an extra Mo atom in amorphous Sc2O3 (charge +1, Fermi level at mid-gap, mean over cells' lowest sites) was studied in r²SCAN+rVV10 on r²SCAN geometries (remark: not checked against measurements; a learned potential made the glass; charge or spin leaves the guest in some cells), where its formation energy in the Mo-rich limit (bulk Mo reference) equals 2.37 eV and its insertion energy relative to an isolated Mo atom equals -3.62 eV.
A Cl atom (in Cl4Nb; bonded to Nb, and to Rh of the surface; one of 3 alike) of reacted NbCl5 (split into Cl4Nb (on Rh) and Cl (on Rh)) on clean Rh(111) surface (surface coverage 1.01 nm⁻²) was studied in RPBE ΔSCF on r²SCAN+rVV10 geometries (remark: not checked against measurements; other products may be lower), where its ΔEB(Cl 2p3/2) + Φ(adsorbate-free surface), relative to the average over 5 Cl bonded to Nb in gaseous NbCl5 equals -2.25 eV.
Within r²SCAN+rVV10, perovskite BaZrO3 with 1 Nb for Zr and 1 N for O in 8 formula units (lowest arrangement found, stress-free, space group P4) (remark: not checked against measurements) is found to have an average Ba bond length of 2.957 angstrom, a min. Ba bond length of 2.876 angstrom, an effective CN of Ba atoms of 11.9, a max. Ba displacement from ideal site of 0.05 angstrom, an average Zr bond length of 2.098 angstrom and a min. Zr bond length of 2.050 angstrom.
An As substitutional paired with a Se substitutional (As_Si–Se_Si) in diamond cubic silicon (0 charge state, S = 1/2, near-C3v symmetry) was studied in DD-PBE0 on HSE06 geometries (remark: probably depends on the cell's size), where its total arsenic spin population equals 0.01 electrons, its total selenium spin population equals 0.03 electrons and its total silicon spin population equals 0.97 electrons.